crystal & space group & method & C$_{abs}$/V of a small sphere in water (400–700 nm) [μm²/μm³] & C$_{abs}$/V of a small sphere in water (700–1350 nm) [μm²/μm³] \\
\hline
hexagonal LaAgHg & P$\bar{6}$m2 & DFT (r2SCAN) & 27 & 4.6 \\
tetragonal Pd$_7$GeP$_2$ & I4/mmm & DFT (r2SCAN) & 19 & 4.6 \\
HT-TbTiGe & - & DFT (r2SCAN) & 15 & 5.4 \\
orthorhombic Mg$_7$Ag$_2$Zn$_2$ & Imm2 & DFT (r2SCAN) & 7.6 & 1.9 \\
orthorhombic Ca$_3$Au$_2$Ge$_3$ & Cmcm & DFT (r2SCAN) & 14 & 7.2 \\
rhombohedral CuAu$_4$Zn$_2$Al & R$\bar{3}$m & DFT (r2SCAN) & 17 & 2.4 \\
monoclinic Sr$_2$CuIn$_3$ & Cm & DFT (r2SCAN) & 18 & 5.3 \\
cubic MgMnRuGa & F$\bar{4}$3m & DFT (r2SCAN) & 17 & 5.7 \\
tetragonal Sr$_2$Ir$_3$ZnSi$_4$ & P$\bar{4}$m2 & DFT (r2SCAN) & 25 & 4.5 \\
tetragonal CaCuMg$_6$O$_8$ & P4/mmm & r²SCAN+U & 1.7 & 4.8 \\
tetragonal La$_2$ZnGa$_{10}$ & I4/mmm & DFT (r2SCAN) & 10 & 3.1 \\
rhombohedral SrCu$_4$Sb$_2$ & R$\bar{3}$m & DFT (r2SCAN) & 13 & 5.6 \\
tetragonal SmCoAsO & P4/nmm & DFT (r2SCAN) & 20 & 6.8 \\
orthorhombic CdPd$_2$PtO$_6$ & Cmmm & DFT (r2SCAN) & 17 & 3.6 \\
MgHfNb2N4 & P2/m & DFT (r2SCAN) & 33 & 4.0 \\
cubic RhPdAgIn & F$\bar{4}$3m & DFT (r2SCAN) & 20 & 5.9 \\
tetragonal La$_5$Pd$_2$Ga & I4/mcm & DFT (r2SCAN) & 23 & 4.3 \\
tetragonal ScNiRhGe$_3$ & I4/mmm & DFT (r2SCAN) & 14 & 5.0 \\
monoclinic La$_6$GeSi$_2$Br$_3$ & C2/m & r²SCAN+rVV10 & 14 & 13 \\
tetragonal GaSnS$_2$ & I4/mcm & DFT (r2SCAN) & 16 & 6.6 \\
LaPtSi & I41md & DFT (r2SCAN) & 19 & 6.6 \\
orthorhombic CaPdGa$_3$ & Cmcm & DFT (r2SCAN) & 17 & 4.8 \\
orthorhombic Ta$_5$Nb$_6$Pt & Immm & DFT (r2SCAN) & 14 & 3.5 \\
monoclinic Rh$_2$Zn$_6$Ga & C2/m & DFT (r2SCAN) & 16 & 6.1 \\
tetragonal VW & P4/nmm & DFT (r2SCAN) & 11 & 4.7 \\
tetragonal Ba$_2$Au$_4$ZnGe$_3$ & P$\bar{4}$m2 & DFT (r2SCAN) & 19 & 6.6 \\
rhombohedral LaNiRh$_2$ & R$\bar{3}$m & DFT (r2SCAN) & 13 & 3.1 \\
tetragonal Ti$_5$Si$_2$As & I4/mcm & DFT (r2SCAN) & 15 & 6.2 \\
tetragonal Cu$_2$Au$_3$ & I4/mmm & DFT (r2SCAN) & 29 & 1.4 \\
orthorhombic ScPtCu & Cmcm & DFT (r2SCAN) & 19 & 4.6 \\
Ta2Co & I4/mcm & DFT (r2SCAN) & 11 & 3.6 \\
tetragonal YCoIn$_4$Ga & P4/mmm & DFT (r2SCAN) & 11 & 4.6 \\